Calculated properties

When the (11-20) surface plane of BiSF (P6₃mc, hexagonal) (4.0 Å thick film) is calculated with DFT-HSE06, the calculated min. direct gap is 3.420 eV. When the (11-20) surface plane of Al₅As₂Sb₃ (R3m, rhombohedral) (4.2 Å thick film) is calculated with DFT-PBEsol, the EA is 3.81 eV. We ran PET-MAD-S 1.6 (machine-learned potential) on the (110) surface of InGaAsSb (P2221) (13.0 Å film) and found that its surface energy is 0.49 J/m². We ran r2SCAN+SOC on the (110) surface of Ta3Mo3C4 (P4mm) (6.6 Å film) and found that its average DOS within approximately ±0.2 eV of the Fermi level is 0.492 states/eV per atom. When Mn₂VCo₄Ga (Amm2, orthorhombic) is calculated with DFT-PBEsol (remark: doubtful: it relaxed to a cell whose proportions differ from the given one's by over 8%), the average DOS within approximately ±0.4 eV of the Fermi level is 0.642 states/eV per atom, the spin polarization ratio near the Fermi energy is 49.48 %, the largest atomic spin magnetic moment is 2.981 μ_B and the excess enthalpy over a mechanical mixture of I4/mmm Mn₃Co₄Ga and I4/mmm V₃Co₄Ga is -27.09 meV per atom. We ran DFT (LDA) on the (100) surface plane of Nb₂Ni (I4/mcm, tetragonal) (9.2 Å thick film) (remark: doubtful: it includes the strain energy of another functional's geometry) and found that its surface energy is 2.81 J/m². We ran DFT-HSE06 on a neutral Ga vacancy (next to 2 As and 2 P) in In2Ga2P3As (Amm2) (32-atom cell) (remark: doubtful: a hybrid seldom loses a moment, so this one has probably kept a false state from its start) and found that its calculated maximum gap around the Fermi energy is 1.087 eV, its calculated ε(lowest unoccupied) − ε(highest occupied) is 0.000 eV, its total spin moment ms of the cell is 0.000 μ_B and its largest atomic spin magnetic moment is 0.000 μ_B. When the (110) surface plane of TiRuCoGe (F-43m, cubic) (6.3 Å thick film) is calculated with DFT-PBEsol, the work function Φ is 4.49 eV. We ran DFT-PBEsol on a substitutional Br impurity at the N site in CuBC₄N₄ (P-43m, cubic) (substitution level 1/16) and found that its substitutional energy is 3.36 eV. We ran DFT-HSE06 on a neutral S vacancy (site 3 of 4) in Cd5ZnS4Te2 (P3m1) (36-atom cell, from the pure elements) and found that its defect formation energy is 3.47 eV. We ran SevenNet-0 (machine-learned potential) on neutral interstitial Sn in SnGeSe₃ (P2₁/c, monoclinic) (40-atom cell, μi = μi(pure element)) (remark: doubtful: it includes the strain energy of another functional's geometry) and found that its defect formation energy is 0.57 eV. When CuAg₃Nb₄O₁₂ (P1, triclinic) is calculated with DFT-r2SCAN, the ρ is 6.618 g/cm3, the ⟨dNN⟩ is 1.976 Å, the a-axis length is 5.403 Å, the unit-cell parameter b is 5.586 Å, the cell length c is 7.912 Å and the average nearest-neighbor distance around Cu (CN = 3) is 2.089 Å. We ran DFT-PBEsol on neutral interstitial Ba in Ba₄SrSn₃O₁₂ (Im-3m, cubic) (40-atom cell, μi = μi(pure element)) and found that its defect formation energy is -0.28 eV. When MgCdB₄ (Pmmm, orthorhombic) is calculated with DFT-HSE06, the average DOS within approximately ±0.4 eV of the Fermi level is 0.155 states/eV per atom. When the neutral Nb vacancy in MgNbGa₂ (P4/mmm, tetragonal) (calculated in a cell of 32 atoms) is calculated with DFT-r2SCAN, the average displacement of first-nearest-neighbor atoms away from the defect site is -0.073 Å and the displacement d_max of the most displaced host atom is 0.198 Å. When YCoSn (Pnma) is calculated with r2SCAN+rVV10, the volume per atom is 19.8 A^3/atom.